First-principles data

indium arsenide (InAs) (F-43m, No. 216) (sheared along [11-2] on (111) with all other stress components relaxed to a constant 2 GPa hydrostatic tension, stress and strain in excess of their hydrostatic values) was studied in r2SCAN meta-GGA, where its bond distance r_In–As (bond with the largest elongation, shear strain 17.5%) equals 2.704 angstrom, its bond distance r_In–As (bond with the largest elongation, shear strain 21%) equals 2.713 angstrom, its bond distance r_In–As (bond with the largest elongation, shear strain 24.5%) equals 2.724 angstrom, its bond distance r_In–As (bond with the largest elongation, shear strain 28%) equals 2.734 angstrom, its bond distance r_In–As (bond with the largest elongation, shear strain 31.5%) equals 2.746 angstrom and its bond distance r_In–As (bond with the largest elongation, shear strain 35%) equals 2.758 angstrom.